Computed values

At the optB88-vdW//rev-vdW-DF2 level, the reaction Rh(acac)(cod)* → Rh(acac)* + cod* on Rh(211) precovered with 11.2 B per nm² (1.78 nm² cell, acac: acetylacetonate, cod: 1,5-cyclooctadiene) (remark: the same calculation in rev-vdW-DF2 missed its lab check on clean surfaces' barriers; the barrier may be far too high, as the path may not begin at the reactant's lowest pose; DFT didn't follow the whole path) shows an apparent activation barrier, referenced to the gas-phase reactant of -2.28 eV. According to PBEsol ΔSCF on r2SCAN+rVV10 geometries, a Cl atom (bonded to Si, and to Hf of the surface; one of 2 alike) of intact adsorbed SiMe2Cl2 on amorphous HfO2 with 6.7 OH per nm² (coverage 0.84 per nm²) (remark: not checked against measurements; one small patch, and a learned potential made the glass; at best metastable, as a reacted form is lower; a bond of the surface opens) has a core-level Cl 2p3/2 binding-energy shift (relative to Cl bonded to Si in gaseous SiMe2Cl2) of -2.88 eV. According to rev-vdW-DF2, the reaction Al(CH3CH(CH2)CH3)Cl2* → AlCl2* + CH3CH(CH2)CH3* on Al-terminated D023-ZrAl3(110) has an Al-C bond length in the transition state (breaking bond) of 2.11 Å, a magnitude of the TS imaginary frequency with the slab atoms held fixed of 19 cm^-1, a Q_ads^TS (Bader, net) of -1.19 e and a zero-point energy correction to the forward activation energy of -0.03 eV. According to HSE06 on r2SCAN geometries, GaSb:Ge (F-43m, [Ge] = 1.1×10²¹ cm⁻³, 6.25% of the Sb sublattice) (periodic array of neutral dopants, at the undoped r2SCAN+rVV10 lattice, no spin-orbit coupling) (remark: this method missed its lab check) has a computed doping-induced band gap change between the host-like band edges of -0.093 eV. At the RPBE ΔSCF on r2SCAN+rVV10 geometries level, an N atom (bonded to 2 C and Ta, and to Ru of the surface; one of 2 alike) of intact adsorbed Ta(NtBu)(NEt2)3 on bare Ru(0001) slab (coverage 0.63 per nm²) (remark: not checked against measurements) shows a core-level N 1s binding-energy shift (relative to N bonded to 2 C and Ta in gaseous Ta(NtBu)(NEt2)3, after adding the adsorbate-free surface's work function) of 0.21 eV. According to r2SCAN, rhombohedral Ga2O3 (gallium oxide) (R-3c) (corundum-type structure, in tension along [10-10], other stresses relaxed) has a σ_true at 12.5% tensile strain of 16.3 GPa. According to HSE06 on r2SCAN+rVV10 geometries, polar orthorhombic (Pca21) HfO2 with Y on 6.25% of the cation sites and H on 3.12% of the anion sites (stress-free, one quasi-random Hf30Y2O62H2 cell) (remark: not checked against measurements) has a computed band gap (counting any defect levels) of 5.96 eV. According to PBEsol, oxygen-deficient In-doped rutile TiO2 (2 Ti-site In and 1 O vacancy in 24 f.u.) (lowest arrangement found, stress-free, space group P1, the ideal rutile cell's axes a ≤ b) (remark: not checked against measurements; the rutile cell can't hold a distortion that may lower it; undoped rutile TiO2 comes out much too soft; includes local shifts around the defects) has a mean polar displacement Δ_Ti along a of 0.010 Å, an avg. Ti polar shift ∥ b of 0.009 Å and a polar displacement parallel to c averaged over titanium sites of 0.009 Å. At the LDA level, layered hexagonal (held flat) AlN with Zn on 16.7% of the cation sites and Si on 16.7% of the cation sites (clamped to the wurtzite phase's (0001) plane at +1% biaxial strain, one quasi-random Al32Zn8Si8N48 cell) (remark: not checked against measurements) shows a film energy relative to the wurtzite-type film of 415.9 meV per formula unit. At the r2SCAN level, cleavage fracture on (111) planes in cubic AlP (aluminum phosphide) (F-43m) (with a stepped cut in a cell of 7.74 × 7.74 Å at 60°) (remark: not checked against measurements; may depend on the slab's thickness) shows a Griffith work of fracture after relaxation (both fracture surfaces together, lowest-energy structure identified by r2SCAN) of 2.43 J m-2. At the r2SCAN+rVV10//rev-vdW-DF2 level, the reaction AlCpI2* → AlCpI* + I* on Al-terminated NiAl(100) (remark: the same calculation in rev-vdW-DF2 missed its lab check; an adsorbate's ring lies on the surface, and has nearly left its metal) shows an intrinsic activation energy of the surface step, from the adsorbed reactant of 0.12 eV. According to r2SCAN+rVV10//rev-vdW-DF2, the reaction 2 MoF5(g) + 10/3 (CH3)2NNH2(g) → Mo2N(s) + 10/3 CH3NCH2(g) + 7/6 N2(g) + 10 HF(g) (remark: this method missed its lab check, putting depositions too far uphill) has an electronic energy change of the reaction, ΔE of 3.04 eV, a Gibbs free energy of reaction at 200 °C and 1 bar partial pressure of each gas of -3.65 eV, a Gibbs free energy of reaction at 300 °C and 1 bar partial pressure of each gas of -4.89 eV and a Gibbs free energy of reaction at 400 °C and 1 bar partial pressure of each gas of -6.15 eV. According to r2SCAN+rVV10 with HSE06 band edges, tantalum at the germanium position (Ta(Ge)) in triclinic Ge4Se3S (P-1) (an ordered alloy, on the 2i site with 1 S + 2 Se neighbours at a mean 2.53 Å) (remark: spin-orbit coupling matters here, and is left out; less sure for a partly filled d or f shell; a charge may not be stable) has a triple donor level (+2/+3) above E_v of 0.08 eV, a triple donor level (+2/+3) below E_c of 1.38 eV, a double acceptor level (-2/-1) above E_v of 1.27 eV and a double acceptor level (-2/-1) below E_c of 0.19 eV. According to LC-ωPBE-D3(BJ)/SMD//B3LYP-D4, Si-H oxidation at an edge Si(OH)-H site of an H-terminated Si₁₀ cluster model of Si(100), by aqueous H2O2/HF (3 further explicit waters, etchant at 1 mol/L, its parts already together, multistep oxidation) (remark: this method missed its lab check; the change with temperature is unreliable) has a log10 of the pseudo-first-order Eyring rate constant per bond in s⁻¹ at 80 °C and 1 mol/L preassociated etchant of -5.8. According to HSE06 ΔSCF, an Al atom (bonded to 4 N at 1.87 to 1.91 Å; 2.3 Å from the defect's centre; 0.9 Å into the Al0.25Ga0.75N from the interface at the N face (000-1) of GaN) at interstitial H (charge +1; 2.3 Å into the Al0.25Ga0.75N from the interface at the N face (000-1) of GaN) in a stack of pseudomorphic Al0.25Ga0.75N on GaN(0001) (remark: atoms' shifts narrowly missed their lab check; one small model of the interface; the alloy is an ordered stand-in; the frozen core made Al's shifts 12% off in test molecules) has an Al 2p binding energy shift with respect to the same atom without the defect of 0.39 eV. At the r2SCAN on HSE06 geometries level, a carbon–gallium defect pair (C(O)–Ga(Al)) in corundum (alumina) (charge 0, spin 1, about C1 symmetry, nucleus: Al with 5 O at 1.82 to 2.05 Å and 1 C at 2.13 Å, 2.13 Å from the atom with the most spin) shows a quadrupole coupling constant C_Q(²⁷Al) of 3.25 MHz and a spin-up minus spin-down electron count in the atom's Voronoi cell of 0.062 electrons. According to r2SCAN on HSE06 geometries, Ga on Mg's site next to Ga on Mg's site in MgO (Fm-3m) (charge -1, spin 1/2, about C2h symmetry, nucleus: Mg with 6 O at 2.01 to 2.12 Å, 4.45 Å from the atom with the most spin, mean of 2 alike) (remark: this charge is never the stable one) has a C_Q(²⁵Mg) of -5.47 MHz and a spin-up minus spin-down electron count in the atom's Voronoi cell of 0.004 electrons. According to r2SCAN ΔSCF, an O atom (neighbours Ga at 1.85 Å (which has 5 O), Zn at 1.89 Å (4 O), Ga at 1.97 Å (4 O); 2.52 Å from the defect) at an O vacancy holding one H (charge +1; as H on metal; the missing O was bonded to 2 Ga and 1 Zn; nearest metals Ga at 1.6 Å, Zn at 1.9 Å, Ga at 2.1 Å, Zn at 3.4 Å and Zn at 3.7 Å) in amorphous GaZnO_x (Ga/Zn = 2/1) (remark: not checked against measurements; a learned potential made the glass; without the cell's charged background, about 0.2 eV higher per unit of positive charge) has a ΔE_B(O 1s) with respect to the pristine-film O average of -0.85 eV. At the HSE06 level, technetium at the germanium position (Tc(Ge)) in tetragonal germanium dioxide (charge 0, spin 3/2, about D2h symmetry, nucleus: O with 3 Ge at 1.87 to 1.92 Å, 3.46 Å from the atom with the most spin, mean of 4 alike) shows a ¹⁷O hyperfine coupling (A_xx + A_yy + A_zz)/3 of -1.81 MHz, an anisotropic part b of the ¹⁷O hyperfine interaction (A∥ = a_iso + 2b) of -0.30 MHz, a quadrupolar coupling constant χ of oxygen-17 of 8.06 MHz, an asymmetry parameter η of 0.06, a spin-up minus spin-down electron count in the atom's Voronoi cell of 0.005 electrons and a s contribution to the site's PAW-sphere spin magnetisation of 0.001 electrons. At the r2SCAN on PBEsol geometries level, atomic site-swapping disorder in orthorhombic Al2Ti (Cmmm) (long-range order parameter 0.74, where 1 is ordered and 0 random, begun with parallel moments) (remark: this functional tends to overestimate metals' moments; relaxed without spin) shows a mean absolute local magnetic moment of 0.02 μB and a maximum absolute atomic magnetic moment of 0.83 μB. According to HSE06//r2SCAN+rVV10, isolated Ge adatom on an h-BN monolayer (remark: the same calculation in r2SCAN+rVV10 missed its lab check on barriers) has an activation energy for adatom hopping along the easiest direction of 0.284 eV. According to r2SCAN, polar orthorhombic (Pca21) HfO2 with Y on 6.25% of the cation sites and compensating vacancies on 1.56% of the O sites ((001) film at -3% biaxial strain, one quasi-random Hf30Y2O63 cell, uniform polarization reversal with oxygen crossing the cation planes, through Pbcm) (remark: the same calculation in r2SCAN+rVV10 missed its lab check; real films switch at far lower fields) has a forward intrinsic coercive field (maximum-slope estimate from the switching path) of 19.5 MV/cm and an intrinsic E_c from the steepest slope of the path (backward) of 19.1 MV/cm. According to LAK + Landauer transport, the H-doped Σ9 (221)[1-10] symmetric tilt grain boundary in fcc Ir (interstitial, 1.13 solute atoms per nm²) (remark: the same calculation in r2SCAN missed its lab check on pure metals' clean boundaries; may not be converged) has an increase in resistance-area product over the clean boundary of 0.014 fΩ m², a specific resistance of 0.688 fΩ m², a mean probability of electron backscattering at the interface of 57.0 % and an areal Landauer conductance of 0.8277 ×10¹⁵ S/m². At the r2SCAN+rVV10 level, one Ne atom in a-Al2SiO5 (at one cell's bottleneck, in a ring of 3 Al, 3 Si and 6 O atoms, centred 1.65 Å from the nearest atom of the undisturbed glass, closest contact Ne to O 2.29 Å) (remark: a learned potential made the glass; bonds of the glass change) shows a length of the activated jump of 5.8 Å, a max. net displacement of a matrix atom in the diffusion jump of 0.2 Å, a migration energy E_m for that individual jump from its shallower side, computed with coarser settings of 0.73 eV and a hopping barrier for that one jump from its deeper minimum, using coarser settings of 1.01 eV.